Simulation summary

a shorted capacitor of tetragonal (P4mm) KNbO3 (001) between NbO2-ended SrNbO3(001) electrodes, 17 cation planes thick, ending in KO, cubic perovskite SrNbO3 strained to fit the film, abrupt single-domain model, polarity named as it started, at the interface that the polarization points away from by r²SCAN+rVV10 (remark: not checked against measurements; the film lost most of its polarization as it relaxed) -> density of atomic contacts across the interface between film-side O and electrode-side Nb 6.3 per nm², min. contact length (film O to electrode Nb) 1.85 angstrom, average contact length d_avg from oxygen in the film to niobium in the electrode 1.85 angstrom, density of atomic contacts across the interface between film-side K and electrode-side O 25.4 per nm², min. contact length (film K to electrode O) 3.02 angstrom, average contact length d_avg from potassium in the film to oxygen in the electrode 3.02 angstrom